First-principles data

crystal & case & method & SiF₃ restoring force (t = 14.8 fs) [eV/Å] & SiF₃ restoring force (t = 29.8 fs) [eV/Å] & SiF₃ restoring force (t = 46.3 fs) [eV/Å] & SiF₃ restoring force (t = 65.8 fs) [eV/Å] & SiF₃ restoring force (t = 91.3 fs) [eV/Å] & SiF₃ restoring force (t = 125.8 fs) [eV/Å] \\
\hline
Si(110) with an on-top H monolayer (one per top Si) plus an additional 4.8 HF per nm² & recoil ejection of SiF3 from the surface, 5.905 eV center-of-mass recoil of SiF₃ along the outward normal, with its Si atom 1.43 Å below the highest atom and 1 Si-Si bond to the substrate, cell area 1.25 nm², T = 0 K, one trajectory & r2SCAN molecular dynamics & 1.77 & 2.06 & 2.13 & 1.97 & 1.69 & 1.62 \\